First-principles data

Crystal	System	Theory	Average length of the bonds undergoing the stretching vibration [Å]
α-cristobalite SiO2(101) slab bearing 4.9 single silanols (≡Si-OH) per square nanometer of surface	band of the O-H stretch of OH bonded to Hf (the 2nd highest in wavenumber of 3 such; one mode per cell) at the reacting site before the step Hf-O-H* + Ti(OMe)4 → Hf-O-Ti(OMe)3* + MeOH (earlier: HfCl4 binds at O-H and loses Cl as HCl, then H2O replaces the grafted group's Cl with OH, releasing HCl (three times)), in-plane cell area of 1.6 nm²	rev-vdW-DF2	0.969